reaction HfCpN* → HfN* + (Cp)* on Hf/N-terminated HfN(100)
functional: rev-vdW-DF2
remark: DFT didn't follow the whole path
Hf-C separation at the saddle point for the dissociating bond: 2.98 Å
magnitude of the imaginary frequency at the transition state in the rigid-slab approximation: 85 cm^-1
net Bader charge of the adsorbate at the transition state: -1.07 e
ZPE(TS) − ZPE(reactant state): -0.07 eV

the reaction Hf(cyclo[CCHCHCHCH])* → Hf* + cyclo[CCHCHCHCH]* on Si-terminated HfSi(210) (axes b < c < a)
functional: rev-vdW-DF2
Hf-C separation at the saddle point for the dissociating bond: 3.43 Å
magnitude of the imaginary frequency at the transition state in the rigid-slab approximation: 65 cm^-1
net Bader charge of the adsorbate at the transition state: -0.75 e
ZPE(TS) − ZPE(reactant state): -0.04 eV